According to r2SCAN+U, Li2NiO8P2 in Cm has an atomic volume of 10.5 A^3/atom.
At the DFT-r2SCAN level, La2Pd8Sb in Amm2 shows an average atomic basin volume of lanthanum from Bader analysis of 21.8 Å3, an average atomic basin volume of palladium from Bader analysis of 19.0 Å3 and an average atomic basin volume of antimony from Bader analysis of 22.2 Å3.
According to r2SCAN shifted to the HSE06 gap, RbTl2SbO4 in Cm has a photon energy at which the direct absorption coefficient reaches 1 μm⁻¹ of 3.59 eV, a calculated optical absorption onset relative to Eg of 0.27 eV, a photon energy at which the direct absorption coefficient reaches 10 μm⁻¹ of 3.79 eV, a coefficient of direct absorption for 589 nm light of 0.00 per μm and an ideal solar conversion efficiency of a 0.5 micron thick PV cell without phonon-assisted absorption of 1.2 %.
At the DFT-r2SCAN level, GaNiTb in Pnma shows an imaginary dielectric function ε2 (interband only) at 3 eV of 12 and an imaginary dielectric function ε2 (interband only) at 5 eV of 7.2.
At the r2SCAN+rVV10 level, C4H8Cl3NO in Cc shows an energy separation ΔE to the next valence band of 0.00 eV.
At the r2SCAN+rVV10 shifted to the HSE06 gap level, Cl6SrZr in R-3 shows a long-wavelength refractive index of 1.82, an ε_inf of 3.33, a RI at 589 nm of 1.87, a long-wavelength Δn of 0.001, a birefringence Δn at 589 nm of 0.001 and an Abbe number Vd of 26.
At the DFT-r2SCAN level, Cu3La2PdSb4 in P-4m2 shows a Cu 3d orbital occupancy per atom of 9.8, an occupied Cu 3d band center relative to the Fermi level of -3.56 eV, a Sb 5s orbital occupancy per atom of 1.6, an occupied Sb 5s band center relative to the Fermi level of -9.95 eV, a Sb 5p orbital occupancy per atom of 3.7 and an occupied Sb 5p band center relative to the Fermi level of -3.63 eV.
At the DFT-r2SCAN level, GeSi7Ti4 in I2_12_12_1 shows a closest Si–Si contact distance of 2.51 Å, a dNN(Ti–Si) of 2.54 Å and a dNN(Ti–Ge) of 2.56 Å.